First-principles data

HSE06 predicts that GaAl6N3As4 (space group R3m) (on the lattice of GaAl6N3P4) has a density of states within about 0.4 eV of the Fermi level of 0.048 states/eV per atom.
rVV10 gives SnZr₃S₈ (space group C2/m) a density of states within about 0.4 eV of the Fermi level of 0.124 states/eV per atom.